Simulation summary

hexagonal GaN (at 300 kelvin) was studied in r²SCAN, where its frequency below which heat is carried (50%) equals 115 cm-1 and its frequency below which heat is carried (90%) equals 222 cm-1.
Conduction-band electrons in Sr(H2PO2)2 (C2/c) was studied in HSE06 + SOC, where its Seebeck coefficient at 300 K (doping 1e+18 per cm³) equals -627 μV/K, its Seebeck coefficient at 300 K (doping 1e+19 per cm³) equals -429 μV/K, its Seebeck coefficient at 300 K (doping 1e+20 per cm³) equals -238 μV/K and its Seebeck coefficient at 300 K (doping 1e+21 per cm³) equals -90 μV/K.
Within r²SCAN, Ti2GeO6 (Ibam) (remark: has imaginary modes; without LO-TO splitting) is found to have a highest zone-center phonon of 1023 cm-1.
Experiment gives LaP3O9 (amorphous) a refractive index of 1.6 (at 546.06 nm, melt-quenched glass). LaP3O9 (C2221) was studied in HSE, where its electronic permittivity equals 2.57, its refractive index equals 1.60, its birefringence equals 0.051, its reflectance below the gap equals 0.054 and its electronic polarisability equals 14.9 Å³ per formula unit.